Computed values

crystal & space group & case & functional & remark & result \\
\hline
tetragonal lead titanate & P4mm, No. 99 & +1.5% biaxial strain in the (001) plane & PET-OMat-S (machine-learned potential) & doubtful: it relaxed to a cell whose proportions differ from the given one's by over 8% & strain energy per atom 3.095 meV/atom; ⟨σ_∥⟩ (tension positive) 2.167 GPa \\
Ge5Si3 & Cm, No. 8 & +1.5% biaxial strain in the (001) plane, other dimensions held & PBEsol & - & strain energy per atom 5.587 meV/atom; ⟨σ_∥⟩ (tension positive) 2.673 GPa \\
SnSi2Ge3 & I-4m2 & +3% biaxial strain in the (001) plane & GFN1-xTB (tight binding) & - & strain energy per atom 12.67 meV/atom; ⟨σ_∥⟩ (tension positive) 2.684 GPa \\
GeHfN8Si4 & I-4, No. 82 & +0.5% uniaxial strain along [001] & GFN1-xTB (tight binding) & - & strain energy per atom 0.094 meV/atom; axial stress under uniaxial loading (tensile positive) 0.540 GPa \\